At the PBEsol level, Ag1 Cs1 F4 (space group No. 123) (in the CsCuF₄ lattice) shows a density of electronic states g(E) within roughly 0.2 eV on either side of the Fermi level of 0.205 states/eV per atom.